{"compound": "tetragonal Y₂CoRu₃Si₄", "space_group": "#115", "method": "r2SCAN", "E_form [eV/atom]": -0.90}
{"compound": "Hf4BN3", "space_group": "R-3m", "method": "r2SCAN", "E_form [eV/atom]": -1.59}
{"compound": "monoclinic SnPN₃", "space_group": "#4", "method": "HSE06", "E_form [eV/atom]": -0.04}
{"compound": "monoclinic Ba₂ZnO₃", "space_group": "#15", "method": "r2SCAN0", "E_form [eV/atom]": -2.47}
{"compound": "YInO3", "space_group": "P63cm", "method": "HSE06", "E_form [eV/atom]": -2.67}
{"compound": "monoclinic Cd₂Si₂As₃P", "space_group": "#5", "method": "HSE06", "E_form [eV/atom]": -0.21}
{"compound": "rhombohedral bismuth scandate (BiScO₃)", "space_group": "#161", "method": "r2SCAN+rVV10", "E_form [eV/atom]": -2.61}
{"compound": "Ca2CdP2", "space_group": "Cmc21", "method": "r2SCAN", "E_form [eV/atom]": -1.09}
{"compound": "tetragonal SrMg₂UN₄", "space_group": "#121", "method": "r2SCAN", "E_form [eV/atom]": -1.02}
{"compound": "rhombohedral ScPd₄Al₃", "space_group": "#166", "method": "r2SCAN", "E_form [eV/atom]": -0.92}
{"compound": "tetragonal Cd₆In", "space_group": "#123", "method": "r2SCAN", "E_form [eV/atom]": 0.05}
{"compound": "tetragonal Sc₄PdZn₃", "space_group": "#123", "method": "r2SCAN", "E_form [eV/atom]": -0.54}